Computed values

Q: What does r²SCAN give for scandium at the coincidence-lattice interface of copper (111) with the (0001) face of β-phase Si₃N₄ (areal solute density 1/0.50 nm⁻², commensurate 9:1 surface cells, θ = 0°, ε(Si₃N₄) = -0.3%, -0.3%) (remark: not checked against measurements; an idealized interface, with no sites tried inside the Si3N4; the conductor would break within itself first; the fracture surfaces are metastable)?
A: The surface segregation energy, substitutional solute in bulk Cu to the Cu fracture surface, negative if bound is -0.72 eV.